rev-vdW-DF2 run on PbGeCTe (space group P3m1), sheet, 1 layer (remark: doubtful) finished: workfunction = 4.2 eV
PBEsol run on ScTaGe2Te2 (space group P4mm), neutral Te interstitial, 24-atom cell finished: largest displacement magnitude among host-lattice atoms = 2.240 Å
HSE06 run on ScGaN2 (space group P3m1, #156), (11-20) face, film 10.1 angstroms in thickness finished: theoretical direct gap E_g,dir = 2.938 eV
HSE06@PBE run on monoclinic InGaO3 (space group C2/m, #12), (100) face, film 6.3 angstroms in thickness finished: E_vac − E_CBM = 4.4 eV
PET-OMat-S (machine-learned potential) run on monoclinic HfO2 (space group P21/c, #14), (010) face, film 7.8 angstroms in thickness finished: surface energy γ = 2.5 J m-2
TPSS run on ZnAs (space group Pbca, #61), Ga incorporated on the Zn sublattice, 12.5% Ga-doped finished: theoretical electronic gap between occupied and empty levels = 0.000 eV
PBE run on InGaAl2P4 (space group P3m1), (11-20) surface, 7.8 Å film finished: E_vac − E_VBM = 5.5 eV
LDA run on hexagonal Pd2Ge, (10-10) face, film 5.8 angstroms in thickness finished: surface energy γ = 1.7 J m-2
PET-OMat-S+D3(BJ) (machine-learned potential) run on Ga3Al5Sb8 (space group Cm, #8) finished: bulk modulus K = 51 GPa
PBEsol run on chalcopyrite CdGeAs2 (space group I-42d, #122) finished: c44 = 38.25 GPa, VRH Poisson's ratio = 0.296, v_L (polycrystal) = 4.218 km/s, transverse wave speed c_T in a polycrystalline solid = 2.271 km/s, Debye temperature from elastic constants = 258.2 K [measured: C44 = 42.1 GPa (tetragonal, single crystal, 298 K), Poisson's ratio = 0.32, longitudinal speed of sound = 3.78 km/s, Debye temperature = 253 K (single crystal)]
rVV10 run on PbSnS2 (space group Amm2, #38), (010) face, film 10.2 angstroms in thickness (remark: doubtful: it includes the strain energy of another functional's geometry) finished: surface energy γ = 0.6 J m-2
MACE-MPA-0 (machine-learned potential) run on FeNiSi2 (space group Pmn21), (010) surface, 15.9 Å film finished: surface energy γ = 2.4 J m-2
AM05 run on PtCu5 (space group C2/m, #12), (100) face, film 5.2 angstroms in thickness finished: workfunction = 4.4 eV
PBEsol run on cristobalite-type GeO2 (space group P41212, #92), Sb incorporated on the Ge sublattice, 1 out of 8 finished: cell parameter a = 4.973 Å, c = 7.551 Å, average nearest-neighbor distance at the 4-coordinate dopant site = 1.993 Å, ΔV/V (per-atom volumes) = 5.355 %
PBE run on Sc5InN6 (space group C2/m) (remark: doubtful: it includes the strain energy of another functional's geometry) finished: heat of formation = -1.7 eV atom⁻¹
WC run on Li3Ga2 (space group R-3m, #166), (0001) face, film 4.6 angstroms in thickness finished: D(E) averaged from about 0.2 eV below to about 0.2 eV above E_F = 0.548 states/eV per atom
PBE run on high quartz (SiO2) (remark: doubtful) finished: direction-averaged hole mass m_h (harmonic mean) = 3.038 m₀
PBEsol run on Li7Sn2 (space group Cmmm), neutral Li vacancy (site 1 of 6), 36-atom cell finished: D(E) averaged from about 0.4 eV below to about 0.4 eV above E_F = 0.184 states/eV per atom
SevenNet-l3i5+D3(BJ) (machine-learned potential) run on YSc2In2N5 (space group C2/m) (remark: without LO-TO splitting) finished: maximum zone-center phonon frequency (no LO-TO splitting) = 553 cm⁻¹
LDA run on CoNiSi4 (space group P4/mmm), neutral H interstitial, 24-atom cell finished: D(E) averaged from about 0.4 eV below to about 0.4 eV above E_F = 0.168 states/eV per atom
LDA run on PdNb2S6 (space group C2/m), sheet, 1 layer finished: D(E) averaged from about 0.2 eV below to about 0.2 eV above E_F = 0.166 states/eV per atom
LDA run on ZrSn3Se3S5 (space group P1, #1) (remark: doubtful: it includes the strain energy of another functional's geometry) finished: heat of formation = -0.6 eV atom⁻¹
PBEsol run on rock-salt ScS (space group Fm-3m), (110) surface, 5.5 Å film finished: workfunction = 2.9 eV
PBE+D3(BJ) run on W2SSe3 (space group Pmn21, #31), two-dimensional crystal, 1L (remark: doubtful) finished: E_vac − E_CBM = 3.7 eV
PBE run on Zr3TiN2 (space group Amm2, #38), (010) face, film 15.4 angstroms in thickness finished: D(E) averaged from about 0.2 eV below to about 0.2 eV above E_F = 0.779 states/eV per atom
PBE run on PbSnTe2 (space group P4/mmm, #123), (110) face, film 19.4 angstroms in thickness finished: E_vac − E_VBM = 4.3 eV
PET-OMat-S (machine-learned potential) run on TaTiSi4 (space group F222, #22), (110) face, film 8.3 angstroms in thickness finished: surface energy γ = 2.3 J m-2
PBEsol run on A15-type V3Ge, In incorporated on the Ge sublattice, 1 out of 8 finished: substitution energy = 2.1 eV
PBE run on NbMo2 (space group Fmmm) finished: lowest q = 0 optical phonon frequency ν_opt (minus sign if imaginary) = 144.8 cm⁻¹
LDA run on TiZrCN (space group P4/mmm, #123), neutral vacancy on the N sublattice, 32-atom supercell, referenced to the pure elements (remark: doubtful: it includes the strain energy of another functional's geometry) finished: E_form = 3.1 eV
r²SCAN run on Ta3TiC4 (space group Cmmm, #65), neutral vacancy on the Ti sublattice, simulation box of 32 atoms finished: D(E) averaged from about 0.4 eV below to about 0.4 eV above E_F = 0.243 states/eV per atom
PBEsol run on Co3NiSi8 (space group Pmmm, #47), neutral vacancy on the Si sublattice (next to 2 Co and 2 Ni), simulation box of 24 atoms finished: D(E) averaged from about 0.4 eV below to about 0.4 eV above E_F = 0.358 states/eV per atom